Calculated properties

formula  space group  case  functional  remark  result
monoclinic ZrO2  P21/c  Ti on Zr's site next to a vacancy of O, charge +1, spin 1/2, on the O site with 3 Zr at a mean 2.09 Å, about C1 symmetry, nucleus: Zr with 7 O at 2.07 to 2.31 Å, 3.34 Å from the atom with the most spin  PBEsol on HSE06 geometries  hardly checked against measurements for such a metal; the isotropic part is numerically unsure by about 3 MHz; the isotropic part lacks core polarization  isotropic component of the ⁹¹Zr hyperfine tensor -8.91 MHz
HCOOH adsorbed on a (111) rhodium surface already carrying 1.3 acetylacetonate groups per square nanometer  -  1.57 nm² cell, acac: acetylacetonate  r²SCAN+rVV10//rev-vdW-DF2  the same calculation in rev-vdW-DF2 missed its lab check on clean surfaces; the slab's lower magnetic state isn't used  chemisorption or physisorption energy (negative if bound) -1.05 eV
single Co adatom on Al(111) with Si in a quarter of its top layer  -  -  RPBE  the same calculation in r2SCAN+rVV10 missed its lab check on metal adatoms; the adatom is metastable, as it's lower once it enters or rearranges the surface; it's partly embedded in the top layer; the added element's arrangement is assumed  ΔE_ads from the free atom (negative = exothermic) -4.267 eV
α-Al2O3(0001), hydroxylated, 15.3 bridging OH groups/nm²  -  reaction O-WCl4* + H2O → O-WCl3(OH)* + HCl (co-reactant's ligand exchange; following O-H* + WCl5 → O-WCl4* + HCl; the grafted W is bonded to one O of the surface), 1.37 nm² simulation cell  rev-vdW-DF2//r²SCAN+rVV10  r2SCAN+rVV10 missed its lab check on barriers  Ea (relative to the adsorbed state) 0.78 eV; transition state energy with respect to the isolated reactants 0.18 eV; backward barrier from the adsorbed products 0.47 eV; overall kinetic barrier for reaction and desorption (largest cumulative climb between any state and a later one) 0.83 eV